Calculated properties

clean Ni(111), ordered monolayer of the phosphonic acid C2H7O3P (R-PO(OH)2 → RPO3H* + ½ H2, R = ethyl); optB88-vdW on rev-vdW-DF2 geometries (remark: not checked against measurements; a small difference, which magnifies errors); reaction energy ΔEr per molecule inserted into the monolayer (from 3.21 to 3.85 molecules/nm², negative if downhill): -1.5 eV; reaction energy ΔEr per molecule inserted into the monolayer (from 3.85 to 4.81 molecules/nm², negative if downhill): -2.2 eV
adsorbate-free rutile-type TiO2(110), ordered monolayer of the phosphonic acid C7H9O3P (R-PO(OH)2 → RPO3H* + H*, R = benzyl, H* on a surface anion); rev-vdW-DF2 (remark: not checked against measurements; sensitive to the slab's thickness; a small difference, which magnifies errors; at one density or more, protons moved, so the layer isn't quite the equation's product); reaction energy ΔEr per molecule inserted into the monolayer (from 2.61 to 3.49 molecules/nm², negative if downhill): -2.0 eV
clean Ta(110), ordered monolayer of the carboxylic acid C5H10O2 (R-COOH → RCOO* + ½ H2, R = butyl); rev-vdW-DF2 (remark: not checked against measurements; a small difference, which magnifies errors; at one density or more, a carboxylate has bent over, and binds through its carbon too); reaction energy ΔEr per molecule inserted into the monolayer (from 3.72 to 4.35 molecules/nm², negative if downhill): -2.6 eV; reaction energy ΔEr per molecule inserted into the monolayer (from 4.35 to 5.21 molecules/nm², negative if downhill): -2.8 eV
clean Pt(111), ordered monolayer of the phosphonic acid C18H39O3P (R-PO(OH)2 → RPO3H* + ½ H2, R = octadecyl); rev-vdW-DF2 (remark: not checked against measurements; a small difference, which magnifies errors); reaction energy ΔEr per molecule inserted into the monolayer (from 3.75 to 4.28 molecules/nm², negative if downhill): -1.6 eV
clean Au(111), ordered monolayer of the phosphonic acid C2H7O3P (R-PO(OH)2 → RPO3H* + ½ H2, R = ethyl); rev-vdW-DF2 (remark: not checked against measurements; without the herringbone reconstruction; a small difference, which magnifies errors); reaction energy ΔEr per molecule inserted into the monolayer (from 3.43 to 3.92 molecules/nm², negative if downhill): -0.6 eV; reaction energy ΔEr per molecule inserted into the monolayer (from 3.92 to 4.58 molecules/nm², negative if downhill): -0.6 eV